Calculated properties

CrCoNi14 (space group Amm2, orthorhombic) was studied in r²SCAN, where its μ_Cr equals 2.54 μB and its μ_Co equals 1.88 μB.
BaCaMgSe3 (space group Cmcm, orthorhombic) was studied in r2SCAN+rVV10, where its nearest-neighbour Mg–Se distance equals 2.52 Å, its nearest-neighbour Ca–Se distance equals 2.93 Å and its nearest-neighbour Ba–Se distance equals 3.32 Å.
Within r²SCAN, Mg8In3Bi2 (space group Cmmm) is found to have an enthalpy of formation of -0.13 eV/atom.
Within HSE06, MgV3O8 (space group P21/c, monoclinic) is found to have a theoretical band gap of 2.94 eV.
CsEuInTe3 (space group Cmcm, orthorhombic) was studied in r2SCAN+rVV10, where its nearest-neighbour In–Te distance equals 2.76 Å, its nearest-neighbour Eu–Te distance equals 3.25 Å and its nearest-neighbour Cs–Te distance equals 3.84 Å.
Within r2SCAN+rVV10, InIrF6 (space group C2/m) is found to have a ⟨V_Bader⟩(In) of 11.4 Å³, a ⟨V_Bader⟩(Ir) of 14.0 Å³ and a ⟨V_Bader⟩(F) of 13.2 Å³.
SrCu2 (space group P6/mmm, hexagonal) was studied in r²SCAN, where its bandwidth of hyperbolic dispersion equals 0.00 eV and its ⟨ε2^inter⟩ (800–2500 nm) equals 20.
Within r²SCAN, RhIrSe6 (space group P-1) is found to have a theoretical band gap with SOC of 0.00 eV.
La3AgIn12 (space group P4/mmm) was studied in r²SCAN, where its small-sphere absorption in water over the 400–700 nm range equals 13 μm²/μm³ and its small-sphere absorption in water over the 700–1350 nm range equals 2.7 μm²/μm³.
Li2CuW2O8 (space group P-1, triclinic) was studied in r2SCAN+U, where its Cu quadrupolar coupling constant CQ (absolute value) equals 93.1 MHz, its highest ν_NQR(Cu) equals 47.0 MHz, its electric field gradient Vzz at W equals 27.3 ×10²¹ V/m² and its EFG asymmetry (W) equals 0.57.
Ca2Ni2In (space group Cmmm, orthorhombic) was studied in r²SCAN, where its calcium 3d density of states at the Fermi energy per eV per calcium atom equals 0.26, its nickel 3d density of states at the Fermi energy per eV per nickel atom equals 0.77, its indium 5s density of states at the Fermi energy per eV per indium atom equals 0.051 and its indium 5p density of states at the Fermi energy per eV per indium atom equals 0.67.
AgAsS3 (space group Pnma, orthorhombic) was studied in r2SCAN+rVV10 shifted to the HSE06 gap, where its long-wavelength index of refraction equals 2.56, its electronic dielectric constant equals 6.55, its n(589 nm) equals 2.93, its long-wavelength Δn equals 0.097, its birefringence (λ = 589 nm) equals 0.314 and its photon energy hν at the 1 per micron onset of direct absorption equals 2.13 eV.
K3AuGe4 (space group Pmmn) was studied in r²SCAN, where its hydrostatic pressure coefficient of the energy gap equals -52.4 meV/GPa, its theoretical band gap volume deformation potential equals 1.06 eV, its theoretical derivative of the smallest direct gap with respect to ln V equals 0.61 eV and its bulk modulus −V(∂P/∂V) equals 20.1 GPa.
AuGaCl5 (space group C2/c) was studied in r2SCAN+rVV10, where its density of states at the Fermi level with spin-orbit coupling equals 0.06 per eV per atom.
Within HSE06, LiCuPdCl6 (space group P42nm, tetragonal) is found to have a largest absolute integrated magnetization in any Cu atomic sphere of 0.64 μB and a largest absolute integrated magnetization in any Pd atomic sphere of 0.55 μB.
Within r²SCAN, Cs2PbCdO4 (space group I-4, tetragonal) is found to have an enthalpy of formation of -1.28 eV/atom.
Within r2SCAN+rVV10 shifted to the HSE06 gap, C11H11N3O2 (space group Cc, monoclinic) is found to have a photon energy hν at the 1 per micron onset of direct absorption of 4.07 eV, a theoretical absorption edge offset above Eg of 0.11 eV, a photon energy hν at the 10 per micron onset of direct absorption of 4.07 eV, a direct-transition absorption coefficient α(589 nm) of 0.00 per μm and an ideal solar conversion efficiency of a 0.5 micron thick PV cell without phonon-assisted absorption of 0.0 %.
Within r2SCAN+rVV10, ScSe (scandium monoselenide) (space group Cmcm, orthorhombic) is found to have a spectral reflectance R(λ) at 450 nm of 16 %, a spectral reflectance R(λ) at 550 nm of 31 %, a spectral reflectance R(λ) at 633 nm of 47 % and a spectral reflectance R(λ) at 650 nm of 49 %.
V3Al (space group P4/mmm, tetragonal) was studied in r²SCAN, where its bare intraband plasma frequency ħω_p equals 2.51 eV, its unscreened plasma energy (minimum over polarisation directions) equals 2.27 eV, its lowest plasmon energy equals 18.42 eV, its solar absorptance of an opaque sample equals 44 %, its VLT (10 nm film) equals 17 % and its bandwidth of hyperbolic dispersion equals 0.00 eV.
YNiGa (space group Pnma, orthorhombic) was studied in r²SCAN, where its C11 equals 143 GPa, its C12 equals 48.9 GPa, its C13 equals 72.0 GPa, its C22 equals 176 GPa, its C23 equals 98.1 GPa and its C33 equals 138 GPa.
ZrTiGa (space group P4/nmm, tetragonal) was studied in r²SCAN, where its closest Ti–Ti contact distance equals 2.74 Å, its nearest-neighbour Ti–Ga distance equals 2.76 Å and its nearest-neighbour Zr–Ga distance equals 2.82 Å.
Within r2SCAN+rVV10, C15H11Cl2NO2 (space group P-1, triclinic) is found to have an avg. Bader charge (C) of 0.19 e, an avg. Bader charge (H) of 0.13 e, an avg. Bader charge (O) of -1.20 e, an avg. Bader charge (N) of -1.36 e and an avg. Bader charge (Cl) of -0.27 e.
Within r²SCAN, CoRh6Zn (space group C2/m, monoclinic) (remark: metallic, and in good metals electrons carry most of the heat) is found to have a Pugh ratio (K/G) of 2.07, a compressional wave velocity of 5.90 km s⁻¹, a transverse sound velocity of 3.19 km s⁻¹, a mean sound speed of 3.56 km s⁻¹, a Debye temperature TD of 447 K and a lower limit of lattice thermal conductivity of 1.2 W m-1 K-1.
Within r²SCAN, MgAuZn2 (space group Pmmn, orthorhombic) is found to have an unscreened plasma frequency of 6.72 eV, a root-mean-square Fermi velocity of 11.6 ×10⁵ m/s, a ρ0λ product of 13.2 ×10⁻¹⁶ Ω m², a lowest free-carrier plasma energy of 5.75 eV, a largest principal plasma frequency of 7.67 eV and a resistivity × MFP along the best axis of 10.8 ×10⁻¹⁶ Ω m².
Within r2SCAN+rVV10, Ag2CuIBr2 (space group Cmc21, orthorhombic) is found to have a ΔE_hull of 52 meV atom⁻¹, a cohesive energy of the solid of 2.78 eV/atom, a crystallographic density Dx of 5.52 g/cm3 and a DFT+SOC formation energy of -0.294 eV/atom.
NdCoB5O10 (space group P21/c, monoclinic) was studied in r2SCAN+U, where its avg. Bader charge (Nd) equals 2.33 e, its avg. Bader charge (Co) equals 1.46 e, its avg. Bader charge (B) equals 2.43 e and its avg. Bader charge (O) equals -1.59 e.
CaPdCuP2 (space group I-4m2, tetragonal) was studied in r²SCAN, where its shear elastic modulus equals 54.2 GPa, its Young's modulus E equals 140 GPa, its Poisson's ratio (μ) equals 0.29, its crystallographic density Dx equals 5.63 g/cm3, its bulk modulus −V(∂P/∂V) equals 111 GPa and its elastic anisotropy index Aᵁ equals 0.41.
SrYIn2 (space group P4/mmm, tetragonal) was studied in r²SCAN, where its ⟨ε2^inter⟩ (800–2500 nm) equals 22.
Within r²SCAN, MnCo3 (space group P-6m2, hexagonal) is found to have a crystallographic density Dx of 8.34 g/cm3.
TiMnCoGa (space group F-43m, cubic) was studied in r²SCAN, where its C11 equals 154 GPa, its C12 equals 119 GPa and its C44 equals 98.7 GPa.
Y3Ni4Ge4 (space group Immm, orthorhombic) was studied in r²SCAN, where its avg. Bader charge (Y) equals 1.74 e, its avg. Bader charge (Ni) equals -0.58 e and its avg. Bader charge (Ge) equals -0.73 e.
Within r²SCAN, Rh3PdIn4 (space group R-3m, rhombohedral) is found to have a colour parameter L* of 73, a CIELAB a* of 4, a b* of 8 and a CIELAB chroma of 9.